harmonic transition-state theory on RPBE//rev-vdW-DF2 gives the reaction CH3C(CH2)CHC(CH3)CH2O* + O* → CH3C(CH)CHC(CH3)CH2O* + OH* on the Ru(10-11) surface a log10 of the forward rate constant in s⁻¹ at 200 °C, per site at unit coverages of 0.4, a log10 of the forward rate constant in s⁻¹ at 300 °C, per site at unit coverages of 2.7, a log10 of the forward rate constant in s⁻¹ at 400 °C, per site at unit coverages of 4.3 and a 300 °C reverse rate constant per site at unit coverages, log10(k/s⁻¹) of 3.8.